When the gas-phase dissociative electron attachment e⁻ + AlMe(OiPr) → Al(OiPr) + CH3⁻ is calculated with CCSD(T)//ωB97X-D3(BJ) (remark: not checked against measurements), the Eth (thermochemical, 0 K) is 1.28 eV.
We ran r2SCAN-D4//ωB97X-D3(BJ) on the gas-phase dissociative ionization e⁻ + [Al(NMe2)3]2 → Al(NMe2)3⁺ + Al(NMe2)3 + 2 e⁻ (remark: not checked against measurements) and found that its Eth (thermochemical, 0 K) is 9.20 eV.